[AM05] Ni₂ScSi in P6₃/mmc: volume = 13.4 Å³ per atom
[PBEsol] W4Si3Ge5 in Imm2, at 10 GPa: volume = 13.7 Å³ per atom
[LDA] VHfI₆ in C2/m, (0001) biaxial strain, ε = -0.75%: largest spin moment on one atom = 2.684 μB
[r2SCAN] Ir₂Ru₄WTa in C2/m: volume = 14.4 Å³ per atom